Within TASK, AsISr₂ (R3̄m) (uniaxially strained by -1.5% along [11̄00]) is found to have a computed minimum direct energy gap of 2.760 eV.